{"formula": "isolated Mo adatom on Ti(0001)", "xc": "DFT-PBEsol", "remark": "the program warned about an electronic state; functionals disagree on its spin", "shortest distance to an Ti atom at the transition state of the lowest-barrier hop [Å]": 2.20, "hTS of the easiest hop (zero at the clean surface's outermost atom) [Å]": 1.54, "magnitude of the adatom's Hirshfeld magnetic moment (spin only) at the easiest hop's transition state [μB]": 0.01}